DFT results

compound & symmetry & case & method & shortest P–Zn bond length, q = +1 [Å] & shortest P–Zn bond length, q = -1 [Å] \\
\hline
ZnTe & F$\bar{4}$3m & interstitial P atom & DD-RSH-CAM & 2.27 & 2.27 \\